Simulation summary

compound, space group, case, functional, remark, electron work function [eV]
β-Ag2Te, P21/c, "(010) surface, 8.8 Å film", DFT-LDA, doubtful, 4.88